Simulation summary

clean (0001) facet of α-Al₂O₃, reaction Al* + SiCl4(g) → [1 Si in Al's place, with 1 Cl adsorbed]* + AlCl3(g) at a top Al atom (originally bonded to 3 O), cell area 1.37 nm² | ωB97M-V//r²SCAN+rVV10 (remark: not checked against measurements) | energy change of the conversion reaction: -1.83 eV
bare β-Ga2O3(010), reaction Ga* + B(CH3)3(g) → [1 B in Ga's place]* + Ga(CH3)3(g) at a top Ga atom (originally bonded to 3 O), 1.37 nm² cell | rev-vdW-DF2//r²SCAN+rVV10 (remark: not checked against measurements; the surface is metastable, as it has a lower form) | energy change of the conversion reaction: -1.07 eV